Calculated properties

crystal	system	method	remark	alloy formation energy referenced to the corresponding HfS2 and HfTe2 sheets [meV atom⁻¹]
Hf4TeS7	sheet	r²SCAN	doubtful: the cell and its end members may not have kept one structure	4.164
HfTeS	two-dimensional crystal	PET-OMAD-S (machine-learned potential)	doubtful: the cell and its end members may not have kept one structure	7.300